InGa6N7 in R3
functional: TASK
theoretical widest gap near the Fermi level: 2.248 eV
theoretical gap between filled and empty levels: 2.248 eV